Computed values

Task: estimate the HSE06 on r²SCAN geometries result for an O atom (bonded to 1 In and 3 Zn; 2.95 Å from the defect) at an O vacancy holding two H (charge +2; as one H on metal and a hydroxyl; the missing O was bonded to 1 In, 1 Ga and 1 Zn; nearest metals In at 2.0 Å, Ga at 2.0 Å, Zn at 2.5 Å, Zn at 2.9 Å and Ga at 2.9 Å) in amorphous InGaZnO4 (cooled at 3 K/ps) (remark: such values missed their lab check; a learned potential made the glass).
Answer: oxygen-17 quadrupolar coupling C_Q -3.11 MHz